## C12H16Br2MnN8 (C2/c)
r2SCAN+rVV10 results
distance to the next valence band of its spin: 0.00 eV
distance to the valence top of the other spin: 1.60 eV

## Rb2VBrCl6 (C2)
r2SCAN+rVV10 results
distance to the next valence band of its spin: 0.00 eV

## C20H26MnN4O12S2 (P-1)
r2SCAN+rVV10 results
distance to the next valence band of its spin: 0.16 eV
distance to the valence top of the other spin: 1.96 eV

## TlAgTcCl6 (P-31c)
r2SCAN+rVV10 results
distance to the next valence band of its spin: 0.00 eV

## AgCuCrF6 (C2/c)
r2SCAN+U results
distance to the next valence band of its spin: 0.00 eV

## K4Tl3MnO8 (C2/m)
r²SCAN results
distance to the next valence band of its spin: 0.86 eV

## Sr3FeTa2O9 (C2/m)
r2SCAN+U results
distance to the next valence band of its spin: 1.30 eV

## Fr2MoF6 (I4/mmm)
r2SCAN+U results
distance to the next valence band of its spin: 0.00 eV
distance to the valence top of the other spin: 2.81 eV

## Rb2NaAmCl6 (C2/m)
r2SCAN+rVV10 results
distance to the next valence band of its spin: 0.00 eV

## Ba3BiFe2O8 (P-3m1)
r2SCAN+U results
distance to the next valence band of its spin: 0.00 eV

## RbRuF5 (C2/c)
r²SCAN results
distance to the next valence band of its spin: 0.71 eV

## GdCuOS (P4/nmm)
r²SCAN results
distance to the next valence band of its spin: 0.00 eV